Compound & Theory & Result \\
\hline
gas-phase reaction AlH3(NEtMe2) + HF → AlH2F(NEtMe2) + H2 & PBE0-D3(BJ) & magnitude of the transition state's imaginary frequency 577 cm-1; F-H distance in the transition state (breaking bond) 1.101 Å; Al-H distance in the transition state (breaking bond) 1.770 Å; H-H distance in the transition state (forming bond) 1.087 Å; Al-F distance in the transition state (forming bond) 2.021 Å \\
the gas-phase reaction Mg(NEtMe)2 → MgH(NEtMe) + MeN=CHMe & PBE0-D3(BJ) & magnitude of the transition state's imaginary frequency 498 cm-1; C-H distance in the transition state (breaking bond) 1.835 Å; Mg-N distance in the transition state (breaking bond) 2.090 Å; Mg-H distance in the transition state (forming bond) 1.815 Å \\
gas-phase reaction SnCl3(StBu) → SnCl3(SH) + Me2C=CH2 & PBE0-D3(BJ) & magnitude of the transition state's imaginary frequency 556 cm-1; C-H distance in the transition state (breaking bond) 1.161 Å; S-C distance in the transition state (breaking bond) 3.100 Å; S-H distance in the transition state (forming bond) 2.172 Å \\
gas-phase reaction Zn(OiPr)2 → Zn(OH)(OiPr) + propene & PBE0-D3(BJ) & magnitude of the transition state's imaginary frequency 1797 cm-1; C-H distance in the transition state (breaking bond) 1.432 Å; O-C distance in the transition state (breaking bond) 1.826 Å; O-H distance in the transition state (forming bond) 1.210 Å \\